GaPd$_{9}$Sn$_{2}$ (space group I4mm), neutral tin-site vacancy (VSn) (site 2 of 2), 24 atoms per supercell, pure elements as reference by DFT (r2SCAN) -> E$_{f}$ 3.07 eV
PSnTe$_{2}$Y$_{4}$ (space group P2/m), neutral tin-site vacancy (VSn), 32 atoms per supercell, pure elements as reference by DFT (r2SCAN) -> E$_{f}$ 2.58 eV